First-principles data

Crystal, System, Functional, Remark, Result
Si(111):H (1 H per top Si) after H → F exchange at 7.8 sites/nm², "recoil ejection of SiF from the surface, whole SiF group kicked along the outward surface normal, 3 Si–Si bonds to the surface, group's Si atom 1.61 Å below the topmost atom, 1.15 nm² cell, 0 K", r2SCAN+rVV10 on r2SCAN geometries, the same calculation in r2SCAN missed its lab check on differences between elements' cohesive energies, energy to remove a neutral SiF fragment to infinity without any relaxation 6.26 eV
(2×1)-reconstructed Si0.5Ge0.5(100) surface with every dimer atom capped by a single Cl, "recoil ejection of GeCl from the surface, kick along the outward normal to the group GeCl as a whole, which has 2 Ge-Ge and 1 Ge-Si bonds to the surface and whose Ge lies 2.05 Å below the highest atom, 1.22 nm² cell at 0 K", r2SCAN, not checked against measurements, energy to remove a neutral GeCl fragment to infinity without any relaxation 5.07 eV
α-cristobalite SiO2(101) with 4.9 single silanols per nm², "recoil ejection of Si(OH) from the surface, surface-normal impulse toward the vacuum on all of Si(OH), linked to the slab by 3 Si–O bonds, its Si located 1.59 Å below the uppermost atom, 1.63 nm² cell at 0 K", r2SCAN, not checked against measurements, energy to remove a neutral Si(OH) fragment to infinity without any relaxation 16.13 eV